Calculated properties

According to LDA, Ti5Ga (Cmmm) (on the lattice of Ti5Sn) has a density of states within about 0.2 eV of the Fermi energy of 1.454 states/eV per atom.